DFT results

HISS gives Ca₂PN₃(001) (Cmce) (t_film = 5.6 Å) a calculated band gap Eg of 3.6 eV.